[r²SCAN+rVV10] AlMn₂AgTe₄ (#121), (110) slab: surface energy = 0.5 J/m²
[r2SCAN meta-GGA] Bi₂Ba₆O₁₁ (#1), (120) slab (remark: may be polar): surface energy = 0.8 J/m²
[r2SCAN meta-GGA] GaMn₂Ge (#123), (103) slab: surface energy = 1.1 J/m²
[r²SCAN+rVV10] Au₂BaGe (#122), (101) slab (remark: perhaps lowered by a distortion): surface energy = 0.3 J/m²